Q: What does HSE06 give for the As_Sb defect in Mg2InSbN4 (space group Pmn2_1, No. 31) (sublattice concentration 1/4) (remark: doubtful: it includes the strain energy of another functional's geometry)?
A: The substitution energy is -0.65 eV.